Calculated properties

the aqueous oxidation of the Si-Si bond of Si(OSiH3)(SiH3)(OH)-SiH3 (a cluster model of silicon with oxygen) by peracetic acid, 3 further explicit waters, etchant at 1 mol/L, multistep oxidation; ωB97M-V/SMD//B3LYP-D4 (remark: this method missed its lab check); Gibbs energy of the intermediate relative to the separated reactants (adduct, 25 °C): 60.8 kJ/mol; Gibbs energy of the second transition state relative to the separated reactants (Si-O forms, Si-Si breaks and O-O breaks, 25 °C): 79.8 kJ/mol
hydroxyl-terminated α-Al₂O₃(0001) (15.3 μ-OH/nm²), band of the twist of CH2 bonded to C and Si (mixed with the rock of CH3 bonded to C; one mode per cell) at the reacting site after the step O-H* + Si(nPr)Cl3 → O-Si(nPr)Cl2* + HCl, 1.4 nm² cell; r2SCAN+rVV10 (remark: the product may have lower forms); share of the named motion in the band: 41 %
adsorbate-free Ru(0001), C atom (bonded to H, 2 C and Ru; one of 4 alike) of intact adsorbed tricarbonyl(1,3-cyclohexadiene)ruthenium, coverage 0.99 per nm²; RPBE ΔSCF on r2SCAN+rVV10 geometries (remark: not checked against measurements; at best metastable, as a reacted form is lower; a charge-transfer final state, so the main line may lie higher); core-level C 1s binding-energy shift (relative to C bonded to H, 2 C and Ru in gaseous Ru(chd)(CO)3, a mean over 4 such atoms, after adding the adsorbate-free surface's work function): -1.57 eV
indium phosphide (InP) [F-43m], Cu on In's site at the P core of the perfect 60° dislocation, Burgers vector 1/2⟨110⟩, line along ⟨110⟩, glide plane (111), core structure: glide set, with a 5/7 ring and a single period, one defect per 16.7 Å of line; HSE06 on r2SCAN geometries (remark: not checked against measurements); most stable charge state (at the core, Fermi level 63% of the way up the gap): 2 e; most stable charge state (in the bulk, Fermi level 63% of the way up the gap): -2 e; transition level above the bulk valence band (0/-1, in the bulk): 0.21 eV; transition level above the bulk valence band (-1/-2, in the bulk): 0.65 eV
thermal ALD of NiSi on Ni/Si-terminated NiSi(010) (axes b < a < c) from Ni(CO)₄, then Si₃H₈, doses: 10 Pa for 2 s then 100 Pa for 10 s, with 5 s purges; a mean-field microkinetic model on RPBE//rev-vdW-DF2 (worse than guessing on published processes) (remark: this model missed its lab check; growth from the precursor alone may be false; the model has no sink for the precursor's carbon, so any that stays limits growth; saturation is unsure, as dense layers rebuild the surface; unlimited, CVD-like growth from an endless supply of gas, off the film's composition); net Ni growth per cycle (400 °C): 0.22 atoms/nm²; net Si growth per cycle (400 °C): 0.35 atoms/nm²
rutile GeO2 [P42/mnm], Fe on Ge's site, net spin 4 μB at charge 0 and 5 μB at charge -1, in a metastable form at charge 0; DD-r2SCAN (remark: such barriers missed their lab check, and real ones can be far lower); classical capture barrier from the configuration-coordinate curves (electron capture at charge 0): 1.19 eV; Marcus capture barrier (electron capture at charge 0): 1.84 eV; Marcus capture barrier (hole capture at charge -1): 0.01 eV
dissociation of adsorbed SiBrI₂ to adsorbed SiBrI and I on Sc/Si-terminated ScSi(010) (unit cell with c < a < b); rev-vdW-DF2 (remark: further bonds break past the saddle); Si-I distance in the transition state (breaking bond): 3.08 Å; magnitude of the transition state's imaginary frequency (rigid slab): 8 cm-1; net Bader charge on the adsorbate in the transition state: -1.22 e; zero-point correction to the forward barrier: 0.00 eV
wurtzite AlN [P63mc], Hf on Al's site next to S on N's site, charge 0, spin 1, about C3v symmetry, nucleus: Al with 4 N at 1.86 to 1.96 Å, 2.78 Å from the atom with the most spin, mean of 3 alike; PBEsol on HSE06 geometries; quadrupole coupling eQVzz/h of ²⁷Al: -4.30 MHz; net spin on the atom (in its Voronoi cell): 0.048 electrons
an extra C atom in amorphous W2C, in one cell, at the most stable site, with nearby atoms W 2.07, W 2.14, W 2.14, W 2.15, W 2.20, W 2.21 Å away, without zero-point energy; PBEsol on rescaled r2SCAN geometries (remark: not checked against measurements; a learned potential made the glass); solution energy at the most stable site (per atom, from diamond): 0.05 eV
Si-O bond breaking by HF₂⁻(aq) in SiO₂ modeled as a Si(OH)₃-OSiH₃ cluster, 6 further explicit waters, etchant at 1 mol/L, associative path; ωB97M-V/C-PCM//B3LYP-D4 (remark: this method missed its lab check); Gibbs energy of the reactant complex relative to the separated reactants (25 °C): 4.8 kJ/mol; Gibbs energy of the first transition state relative to the separated reactants (Si-F forms, 25 °C): 60.8 kJ/mol; Gibbs energy of the intermediate relative to the separated reactants (adduct, 25 °C): 34.8 kJ/mol; Gibbs energy of the second transition state relative to the separated reactants (Si-O breaks and H transfer, 25 °C): 46.0 kJ/mol; Gibbs energy of the product complex relative to the separated reactants (25 °C): 11.6 kJ/mol
ZnEt2 adsorbed on bare 4H-SiC(11-20), coverage 0.93 per nm², reacted: split into ZnC2H5 (on C and Si) and C2H5 (on Si), 1 Zn-C bond opened; rev-vdW-DF2//r2SCAN+rVV10 (remark: the same calculation in r2SCAN+rVV10 missed its lab check; other products may be lower); reactive adsorption energy from the gas (negative if exothermic): -3.08 eV
GeCl₂(OH)₂ + H₂O → GeCl(OH)₃ + HCl (gas-phase protonolysis); transition-state theory with Eckart tunneling on CCSD(T)//ωB97X-D3(BJ) (remark: the same calculation in ωB97M-V missed its lab check on rates; part of the path wasn't followed, so the barrier may be higher; its basis overbinds saddles with such heavy atoms, so the barrier is probably too low); log10 of the rate constant in cm³ molecule⁻¹ s⁻¹ (100 °C, high-pressure limit): -22.6; log10 of the rate constant in cm³ molecule⁻¹ s⁻¹ (200 °C, high-pressure limit): -20.9; log10 of the rate constant in cm³ molecule⁻¹ s⁻¹ (300 °C, high-pressure limit): -19.8; log10 of the rate constant in cm³ molecule⁻¹ s⁻¹ (400 °C, high-pressure limit): -19.0
sinoite (disilicon dinitride oxide), Sc at the Si position (Sc_Si), charge +1, spin 1, about C1 symmetry, nucleus: Si with 1 O at 1.59 Å and 3 N at 1.70 to 1.73 Å, 4.38 Å from the atom with the most spin; DD-PBE0 on HSE06 geometries (remark: the isotropic part lacks core polarization); isotropic ²⁹Si hyperfine coupling a: 13.7 MHz; axial ²⁹Si hyperfine coupling b (A∥ = a + 2b): -0.19 MHz
As-doped layered hexagonal Al₀.₆₇Sc₀.₃₃N, held flat, with As on 8.33% of anion sites, stress-free, one quasi-random Al32Sc16N44As4 cell; LDA (remark: the same calculation in HSE06 missed its lab check); calculated band gap (counting any defect levels): 0.82 eV
adsorbate-free Co(0001), C atom (bonded to 3 H and C; 2.7 Å above the adsorbate-free surface's top heavy atom) of intact adsorbed AlEt3, coverage 1.19 per nm²; RPBE ΔSCF on r2SCAN+rVV10 geometries (remark: its lab check passed, but had no case like this; partly dissociated, with a bond stretched by over 18%; at best metastable, as a reacted form is lower); core-level C 1s binding energy (from the Fermi level, calibrated to one measured line): 284.35 eV
*Pt(CH₂CHCH₂)₂ + *H → *Pt(CH₂CHCH₂) + *CH₃CHCH₂ on Pt(111); harmonic transition-state theory on r2SCAN+rVV10//rev-vdW-DF2 (remark: the same calculation in rev-vdW-DF2 missed its lab check on barriers; the saddle is only one stage's, and another may be higher; DFT didn't follow the whole path); log10 of the forward rate constant in s⁻¹ (200 °C, per site at unit coverages): 1.1; log10 of the forward rate constant in s⁻¹ (300 °C, per site at unit coverages): 3.4; log10 of the forward rate constant in s⁻¹ (400 °C, per site at unit coverages): 5.0; log10 of the backward rate constant in s⁻¹ (300 °C, per site at unit coverages): 3.6